First-principles data

gas-phase dissociation InMe3(PMe3)⁻ (in loosely held pieces) → InMe2(PMe3)⁻ + CH3 by ωB97M-V//ωB97X-D3(BJ) (remark: not checked against measurements; the ion is at best metastable; a dipole-bound anion wouldn't show in this basis) → dissociation energy at 0 K 1.76 eV
amorphous HfO2 with 6.7 OH per nm², reaction C5H13O3Si* + H2 → C5H14O3Si + H* at a full inhibitor layer of trimethoxy(propyl)silane (bound by Si(nPr)(OMe)3 + H* → SiC5H13O2* + CH4O; 2.5 per nm²), 1.19 nm² cell by HSE06-D3(BJ)//r²SCAN+rVV10 (remark: r2SCAN+rVV10 missed its lab check on layers' densities and losses; one patch of a glass that a learned potential made; the reference surface relaxed to a lower form) → reaction energy (from the separated reactants to the adsorbed products) 1.46 eV, reaction energy (from the separated reactants to the separated products) 2.59 eV, desorption energy of the gaseous product 1.13 eV
a-InGaZnO4 obtained at a quenching rate of 3 K ps⁻¹, In atom (neighbours O at 2.03, 2.11, 2.17 and 2.23 Å; H at 2.02 Å; nearest metal In at 3.14 Å; 2.02 Å from the defect) at an O vacancy holding one H (charge +1; as H on metal; the missing O was bonded to 3 In; nearest metals In at 2.1 Å, In at 2.1 Å, In at 2.2 Å, Zn at 2.9 Å and Ga at 3.4 Å) by HSE06 on r²SCAN geometries (remark: such values missed their lab check, which had only other elements; a learned potential made the glass) → quadrupole coupling C_Q of ¹¹⁵In 212 MHz, field-gradient asymmetry η 0.51
Sb-substituted SnO2 (P42/mnm, 3.12% of the Sn sublattice, dopant concentration 8.6×10²⁰ cm⁻³), neutral dopants in a periodic supercell, undoped r2SCAN lattice parameters, without SOC by r2SCAN meta-GGA (remark: the same calculation in HSE06 missed its lab check) → computed change in the band gap on doping (between the host-like band edges) -0.108 eV